Calculated properties

rubidium lithium cadmium selenide RbLiCdSe2 [No. 119]
functional: PET-MAD-S 1.6+D3(BJ) (machine-learned potential)
remark: without LO-TO splitting
top optical phonon: 310 cm⁻¹

Ru3Ga intermetallic [No. 139], on the lattice of Mn3Ga
functional: DFT-r2SCAN
remark: without LO-TO splitting
top optical phonon: 262 cm⁻¹

ilmenite-type CaSnO3
functional: DFT-r2SCAN
remark: without LO-TO splitting
top optical phonon: 624 cm⁻¹

TiPtHg intermetallic [No. 129], +3.6% shear strain between [100] and [001]
functional: HISS
remark: without LO-TO splitting
top optical phonon: 274 cm⁻¹

Cd6SSeTe4 [P3m1]
functional: PET-MAD-S 1.6 (machine-learned potential)
remark: without LO-TO splitting
top optical phonon: 267 cm⁻¹

TiNiPd2 [P4/mmm], at 6 GPa
functional: DFT-HSE06
remark: without LO-TO splitting
top optical phonon: 247 cm⁻¹

Cu2InGaTe4 [I-42m], +1.5% biaxial strain in the (001) plane, other dimensions held
functional: DFT-r2SCAN
remark: without LO-TO splitting
top optical phonon: 204 cm⁻¹

ZrZnSn intermetallic [No. 194]
functional: DFT-PBEsol
remark: without LO-TO splitting
top optical phonon: 205 cm⁻¹

AlIn3N4 [Pm-3m]
functional: PET-OMat-S (machine-learned potential)
remark: without LO-TO splitting
top optical phonon: 520 cm⁻¹

CaCuIn2 intermetallic [No. 63]
functional: PET-OMat-S (machine-learned potential)
remark: without LO-TO splitting
top optical phonon: 172 cm⁻¹

RbNaAl2Si2 [P4mm]
functional: PET-OMat-S (machine-learned potential)
remark: without LO-TO splitting
top optical phonon: 365 cm⁻¹

strontium gold oxide SrAuO2 [No. 123]
functional: DFT-r2SCAN
remark: without LO-TO splitting
top optical phonon: 549 cm⁻¹

VTiSiC3 [No. 156], +1.2% shear strain between [11-20] and [1-100]
functional: PET-OMAD-S (machine-learned potential)
remark: without LO-TO splitting
top optical phonon: 780 cm⁻¹

GaBP2 [P3m1], +3% biaxial strain in the (0001) plane
functional: DFT-HSE06
remark: without LO-TO splitting
top optical phonon: 750 cm⁻¹

MgZnAl intermetallic [No. 74]
functional: DFT-PBEsol
remark: without LO-TO splitting
top optical phonon: 369 cm⁻¹

In4NAs3 [No. 25]
functional: DFT-r2SCAN
remark: without LO-TO splitting
top optical phonon: 479 cm⁻¹

magnesium cadmium oxide MgCd4O5 [No. 82], -1.5% uniaxial strain along [001]
functional: PBEsol0+SOC
remark: without LO-TO splitting
top optical phonon: 526 cm⁻¹

AlAsO4 [No. 65]
functional: DFT-PBEsol
remark: without LO-TO splitting
top optical phonon: 822 cm⁻¹

potassium gold oxide K3AuO2 [No. 72]
functional: r2SCAN+D3(BJ)
remark: without LO-TO splitting
top optical phonon: 504 cm⁻¹

Si2SSe3 [C2]
functional: DFT-r2SCAN
remark: without LO-TO splitting
top optical phonon: 503 cm⁻¹

Sc3PtNi2 intermetallic [No. 123]
functional: MACE-MPA-0 (machine-learned potential)
remark: without LO-TO splitting
top optical phonon: 224 cm⁻¹

Cd5S2Se3 [R3m], +1% biaxial strain in the (0001) plane
functional: PET-OMat-S (machine-learned potential)
remark: without LO-TO splitting
top optical phonon: 270 cm⁻¹

beryllium mercury sulfide BeHgS2 [No. 122]
functional: DFT-r2SCAN
remark: without LO-TO splitting
top optical phonon: 522 cm⁻¹

AgCuCdSnSeS3 [No. 1], +3% biaxial strain in the (010) plane, other dimensions held
functional: PET-MAD-S 1.6 (machine-learned potential)
remark: without LO-TO splitting
top optical phonon: 281 cm⁻¹